Simulation summary

tetragonal TaAl3 in I4/mmm, lattice fixed to that of VAl3 / DFT (PBEsol) / ⟨d_NN⟩ 2.644 Å / average Ta-site bond length (12 nearest neighbors) 2.737 Å
In2BP2As in I-4m2 / PET-OMat-S (machine-learned potential) / min. optical phonon freq. at Γ (imag. as negative) 32.40 cm-1
D022 TiAl3, under an applied pressure of 3 GPa / rVV10 / mean atomic volume 15 Å^3/atom
InAl2As3 in P3m1, on the lattice of GaAl2As3 / DFT (PBE) / computed band gap 1.1 eV
tetragonal PdS in P4_2/mmc / DFT (PBEsol) / bulk modulus 115 GPa
MgO in Fm-3m, +4.5% shear strain between [001] and [110] / CHGNet 0.3.0 (machine-learned potential) / energy relative to the unstrained structure 5.318 meV atom⁻¹ / τ 3.953 GPa
B3 ZnO, uniaxially strained by +1% along [001] / PBE+D3(BJ) / computed band gap 0.9 eV [expt.: unstrained ZnO (zinc blende, F-43m): band gap 3.27 eV]
delafossite CuInO2 in R-3m / DFT (PBEsol) / bulk modulus 135 GPa